{"compound": "the reaction Mo((CH3)3CN)* → Mo(CH3C(CH2)(CH3)N)* + H* on Mo(110)", "method": "harmonic transition-state theory on r2SCAN+rVV10//rev-vdW-DF2", "remark": "the same calculation in rev-vdW-DF2 missed its lab check on barriers; the barrier may be too low, as DFT didn't follow the whole path", "log10 of the reverse rate coefficient in s⁻¹ per surface site at 300 °C, for unit coverages of the reacting species": 3.1}